HSE06 run on Mo1 Rh2 Ta1 Ti2 in P4mm finished: bulk elastic modulus = 182 GPa
PET-MAD-S 1.6 (machine-learned potential) run on Mg3 Pb4 S7 in R-3m finished: bulk elastic modulus = 64 GPa
r²SCAN run on Co4 Ta5 W1 in P4/mmm (remark: doubtful: a missing or small moment may come from starting with too little spin, or none) finished: bulk elastic modulus = 242 GPa
GGA-PBEsol run on Ni3 Pt1 V2 in P4/mmm finished: bulk elastic modulus = 240 GPa